With DFT (r2SCAN), we obtain for Co at the (11-22)[1-100] symmetric tilt grain boundary in hcp Ru (solute coverage of 1.06 nm⁻²) (remark: this method missed its lab check) a lowest segregation energy E_seg,min with respect to the most stable solute site in bulk Ru (negative if bound) of -0.16 eV.